We ran RPBE on zirconium monocarbide (Fm3̄m, no. 225) (pure shear stress on the (001) plane in the [110] direction) (remark: not checked against measurements) and found that its engineering shear strain at peak shear stress is 24.5 %. We ran r2SCAN on tantalum trialuminide (I4/mmm, no. 139) (tI8 D0₂₂, shear loading on (110) toward [11̄1], all other stresses relaxed) (remark: not checked against measurements; in r2SCAN an instability sets in before the peak) and found that its engineering shear strain at peak shear stress is 21 %. We ran PBEsol on tungsten (Pm3̄n, no. 223) (A15, [110](001) shear, all other σij = 0) (remark: not checked against measurements; in r2SCAN an instability sets in before the peak) and found that its engineering shear strain at peak shear stress is 42 %. We ran RPBE on barium fluoride (Fm3̄m, no. 225) (fluorite phase, (001)[100] shear deformation with the remaining strain components free to relax) (remark: not checked against measurements; in r2SCAN an instability sets in before the peak) and found that its engineering shear strain at peak shear stress is 38.5 %. When Ni₂Al₃ (P3̄m1, no. 164) (D5₁₃ structure, (101̄1)[1̄21̄0] shear, all other stress components relaxed) is calculated with PBEsol (remark: not checked against measurements; the indices depend on the axes' setting, which may be turned 180° about c from the usual one), the engineering shear strain at peak shear stress is 26.4 %. We ran RPBE on ZrO2 (P21/c) (baddeleyite structure, axes a < b < c, β = 99°, in shear on (110) along [001], other stresses relaxed) (remark: not checked against measurements) and found that its engineering shear strain at peak shear stress is 11 %. When platinum silicide (Pnma, no. 62) (MnP-type, b < a < c, (101)[010] shear, all other stress components relaxed) is calculated with PBEsol (remark: not checked against measurements; in r2SCAN the structure is unstable, or nearly so, even before it's strained; earlier instabilities weren't tested), the engineering shear strain at peak shear stress is 17.5 %. We ran RPBE on hafnium (P6₃/mmc, no. 194) (pure shear stress on the (101̄0) plane in the [1̄21̄0] direction) (remark: not checked against measurements) and found that its engineering shear strain at peak shear stress is 10.5 %. We ran RPBE on GaSb (F-43m) (in shear on (110) along [001], other stresses relaxed) (remark: not checked against measurements) and found that its engineering shear strain at peak shear stress is 28 %. We ran RPBE on vanadium aluminum carbide (P6₃/mmc, no. 194) (MAX phase, shear system (101̄0)[1̄21̄0], all other stress components held at zero) (remark: not checked against measurements) and found that its engineering shear strain at peak shear stress is 24.5 %. We ran RPBE on In2O3 (Ia-3) (bixbyite-type structure, in shear on (011) along [100], other stresses relaxed) (remark: not checked against measurements; earlier instabilities weren't tested) and found that its engineering shear strain at peak shear stress is 21 %. When hafnium disilicide (Cmcm, no. 63) (C49 structure, axes c < a < b, in shear on (010) along [100], other stresses relaxed) is calculated with PBEsol (remark: not checked against measurements), the engineering shear strain at peak shear stress is 19.4 %. We ran RPBE on boron arsenide (F4̄3m, no. 216) (pure shear stress on the (001) plane in the [100] direction) (remark: not checked against measurements) and found that its engineering shear strain at peak shear stress is 35 %. When silicon carbide (P6₃mc, no. 186) (6H structure, (0001)[21̄1̄0] shear strain applied, other strain components free to relax) is calculated with RPBE (remark: not checked against measurements), the engineering shear strain at peak shear stress is 29.8 %.